{"compound": "Ba8Sr2Ca", "space_group": "P-1", "system": "neutral missing Ba atom (next to 7 Ba and 1 Sr), 33-atom cell, from the pure elements", "method": "HSE", "remark": "doubtful: it includes the strain energy of another functional's geometry", "formation enthalpy [eV]": 0.7}